Calculated properties

[r²SCAN+rVV10 shifted to the HSE06 gap] Ba3BiAs (P21/c): refractive index at long wavelengths = 3.10, electronic permittivity = 9.63, refractive index at 589 nm = 3.44, birefringence at long wavelengths = 0.182, birefringence at 589 nm = 0.086, onset of direct absorption at 1 per μm = 1.28 eV
[r2SCAN] Sc2C (discandium carbide) (P-3m1): log moment slope with log volume = 0.65, hydrostatic bulk modulus = 79.9 GPa
[r²SCAN+rVV10] CrW2Se4S2 (Pc): states at the Fermi level per eV per atom of its element (Cr 3d) = 0.75, states at the Fermi level per eV per atom of its element (W 5d) = 0.22, states at the Fermi level per eV per atom of its element (Se 4p) = 0.043, states at the Fermi level per eV per atom of its element (S 3p) = 0.26
[r2SCAN] V4NiAuC2 (P-6m2): colour CIELAB (L*) = 83, colour CIELAB (a*) = -1, colour CIELAB (b*) = 4, colour CIELAB (C*) = 4
[r2SCAN] Ac2Pa2O7 (Fd-3m): electron density of states mass = 36 m_e, effective density of conduction states at 300 K = 5.5e+21 per cm³, distance to the next conduction band = 0.00 eV, hole mass = 2.8 m_e, hole density of states mass = 2.5 m_e, effective density of valence states at 300 K = 1e+20 per cm³
[r2SCAN] MgIrZnSi (P-3m1): nearest neighbours (Ir–Si) = 2.37 Å, nearest neighbours (Zn–Zn) = 2.65 Å, nearest neighbours (Mg–Ir) = 2.77 Å
[r2SCAN] CaAu8Ga2 (C2/m): energy of formation = -0.26 eV per atom
[HSE06] NiSO4 (nickel sulfate) (P21/m): calculated least direct gap = 5.30 eV
[r2SCAN] Sc4Zr3O12 (scandium zirconate) (P-1): electron density of states mass = 5.9 m_e, effective density of conduction states at 300 K = 3.6e+20 per cm³, distance to the next conduction band = 0.00 eV, hole mass = 4.7 m_e, hole density of states mass = 9.6 m_e, effective density of valence states at 300 K = 7.4e+20 per cm³
[HSE06] Bi3O2(AsO4)2 (P-1): calculated band gap = 0.96 eV
[HSE06] Tl2FeP2O6 (C2/m): calculated least direct gap = 3.86 eV, calculated band gap with spin-orbit coupling = 3.69 eV
[r2SCAN] ZrIr5Al4 (P4/mmm): colour CIELAB (L*) = 74, colour CIELAB (a*) = 1, colour CIELAB (b*) = 5, colour CIELAB (C*) = 5
[r2SCAN] InSn3 (Immm): width of hyperbolic range = 0.00 eV, mean interband ε2 from 800 to 2500 nm = 47
[r2SCAN] Pd2Ag4Au3 (C2/m): mean Bader charge (Pd) = -0.07 e, mean Bader charge (Ag) = 0.20 e, mean Bader charge (Au) = -0.22 e
[r2SCAN] Ag5InGa2 (Immm): unscreened plasma energy of free electrons = 7.10 eV, least unscreened plasma energy over polarisations = 6.95 eV, lowest plasmon = 10.24 eV, plasmonic quality −ε1/ε2 at 633 nm = 1.5, sunlight absorbed by an opaque piece = 19 %, daylight through a 10 nm film = 22 %
[r²SCAN+rVV10] C11H18N2O2 (P-1): elastic constant (C11) = 17.8 GPa, elastic constant (C12) = 8.7 GPa, elastic constant (C13) = 9.3 GPa, elastic constant (C22) = 30.3 GPa, elastic constant (C23) = 2.7 GPa, elastic constant (C33) = 22.5 GPa